Calculated properties

## CaPdNiAl5 [Imm2]
DFT (PBEsol) results
elastic Debye temperature: 436.4 K

## GaAl2AsSb2 [Cm], (010) surface, 6.4 Å film
PET-OMat-S (machine-learned potential) results
surface energy: 0.56 J/m2

## ScS [P6_3/mmc], (10-10) facet, slab thickness = 12.3 Å
DFT-LDA results
density of states within about 0.2 eV of the Fermi level: 0.674 states/eV per atom

## Al8P6AsSb [Amm2], neutral H interstitial, 32-atom cell, from the pure elements
DFT-LDA results
remark: doubtful: it includes the strain energy of another functional's geometry
defect formation energy: 1.56 eV

## Ti3C2N [C2/m], Hf substituting for Ti (site 2 of 2), 1 of 15 replaced
DFT (PBEsol) results
density of states within about 0.4 eV of the Fermi level: 0.262 states/eV per atom

## ZrCoCu2 [I4/mmm], (100) facet, slab thickness = 7.2 Å
DFT (PBEsol) results
work function: 4.23 eV

## Hf4PtPd [P4/mmm], Ti substituting for Hf (next to 9 Hf, 1 Pd and 4 Pt), 2.78% Ti doping
r2SCAN meta-GGA results
density of states within about 0.4 eV of the Fermi level: 0.580 states/eV per atom

## CsSnF2Br [Cm], neutral Sn vacancy defect, 35-atom host supercell
HSE06 hybrid DFT results
calculated widest gap near the Fermi level: 3.605 eV
calculated gap between filled and empty levels: 3.605 eV

## Rb2CaCl2I2 [I4/mmm], (100) facet, slab thickness = 8.0 Å
optB88-vdW results
electron affinity: 1.61 eV

## Au4Ag2Cd2Sn [C2/m]
DFT (PBEsol) results
density of states within about 0.4 eV of the Fermi level: 0.297 states/eV per atom

## Tl2MnSnTe4 [I-42m], neutral Mn vacancy defect, 32-atom host supercell
r2SCAN meta-GGA results
remark: not the ground state
calculated widest gap near the Fermi level: 0.681 eV
calculated gap between filled and empty levels: 0.000 eV

## TaIrRh [P6_3/mmc], (10-10) facet, slab thickness = 11.4 Å
DFT (PBEsol) results
surface energy: 2.65 J/m2

## Ca2ScBiO6 [P2_1/c], (010) facet, slab thickness = 8.6 Å
MS1 results
ionization energy: 6.07 eV

## Cu2InAlO4 [Pmma], neutral interstitial In, supercell size: 32 atoms, reference: pure elements
MACE-MPA-0 (machine-learned potential) results
defect formation energy: 2.83 eV

## Nb4Pt [C2/m], (100) surface, 6.6 Å film
SevenNet-0 (machine-learned potential) results
surface energy: 3.15 J/m2

## YAlCO [P6_3mc], (11-20) facet, slab thickness = 3.4 Å
r²SCAN+D3(BJ) results
electron affinity: 1.81 eV